DFT results

compound, system, functional, atomic-sphere magnetic moment of the TiO group at t = 13.03 fs [μB], atomic-sphere magnetic moment of the TiO group at t = 24.05 fs [μB], atomic-sphere magnetic moment of the TiO group at t = 40.03 fs [μB], atomic-sphere magnetic moment of the TiO group at t = 59.68 fs [μB], atomic-sphere magnetic moment of the TiO group at t = 84.94 fs [μB], atomic-sphere magnetic moment of the TiO group at t = 115.82 fs [μB]
"initially bare TiN(100), then modified (N replaced by 2 O: 2.8 per nm²)", "recoil ejection of TiO from the surface, kick along the outward normal to the group TiO as a whole, which has 3 Ti-N and 2 Ti-O bonds to the surface and whose Ti lies 1.64 Å below the highest atom, 0.71 nm² cell at 0 K, one trajectory after a recoil of 6.981 eV", r2SCAN molecular dynamics, 0.00, 0.60, 0.81, 0.97, 1.07, 1.10